Computed values

LaCuZr2O6 (No. 123)
functional: GGA-PBEsol
volume per atom: 13.6 A^3/atom

Zn4SnSiO8 (No. 216)
functional: GGA-PBE
volume per atom: 11.1 A^3/atom

K2Sb2ZrS6 (No. 147)
functional: MACE-MPA-0 (machine-learned potential)
B0: 28 GPa

Ti3C2Al (P63/mmc)
functional: LAK
remark: doubtful: it includes the strain energy of another functional's geometry
formation energy: -0.84 eV/atom

ZnLaScO4 (No. 107)
functional: GGA-PBEsol
mh* (harmonic average over directions): 0.697 m_e

CdZnF4, sheet
functional: HSE06
calculated minimum direct band gap: 6.308 eV

Ga2S2Te (I41md)
functional: PET-OMat-S+D3(BJ) (machine-learned potential)
volume per atom: 25.0 A^3/atom

AlBNAs (P-6m2), -0.5% biaxial strain in the (0001) plane
functional: SCAN
calculated energy band gap: 0.75 eV

α-sodium hydroxide, input structure in space group P21/m
functional: GGA-PBE
ΔE relative to Cmcm: 0.00 meV atom⁻¹

ordered Sn0.5Ge0.5O2 (No. 65), (010)-plane biaxial strain: +3%, cell clamped out of plane
functional: GGA-PBE
calculated energy band gap: 0.00 eV

ordered Cd0.5Zn0.5S (No. 160), -2.4% strain along the [0001] axis, no transverse cell relaxation
functional: r²SCAN
me*: 0.18 m_e

ordered Si0.5Ge0.125Sn0.375 (No. 3), +3% [010] uniaxial strain
functional: r²SCAN
longest Ge bond length in the first coordination shell: 2.635 Å
average lateral strain: -0.820 %

PbSi2N4 (No. 9)
functional: revPBE+D3(BJ)
calculated energy band gap: 1.02 eV

InGa3Al2N6 (No. 156)
functional: GGA-PBE
mh* (harmonic average over directions): 0.606 m_e

MoSeTe (No. 187)
functional: LDA
mh* (harmonic average over directions): 0.793 m_e

ordered AlP0.25As0.75 (No. 121)
functional: PBE+D3(BJ)
me*: 0.31 m_e

ordered Ta0.25Nb0.75N (No. 6), -0.5% [010] uniaxial strain
functional: GGA-PBE
volume per atom: 13.0 A^3/atom

B3AsSb2 (P3m1)
functional: HSE06@PBE
calculated minimum direct band gap: 1.307 eV

GaAlO3 (No. 8), -1% [010] uniaxial strain
functional: GGA-PBE
longest O bond length in the first coordination shell: 2.074 Å
average lateral strain: 0.247 %

NbMnC (No. 119)
functional: PET-OMat-S (machine-learned potential)
lowest Γ-point phonon frequency excluding acoustic modes (imaginary reported as negative): 149.7 1/cm

KBaI3 (P4/mbm)
functional: WC
formation energy: -1.91 eV/atom

ThHf2O6 (No. 12)
functional: r²SCAN
low-frequency dielectric constant: 16.7

ordered HgS0.6Se0.4 (No. 160)
functional: GGA-PBE
lowest Γ-point phonon frequency excluding acoustic modes (imaginary reported as negative): 17.40 1/cm

CaPd2PAs (No. 99)
functional: SevenNet-l3i5 (machine-learned potential)
remark: without LO-TO splitting
top zone-centre optical mode: 329 1/cm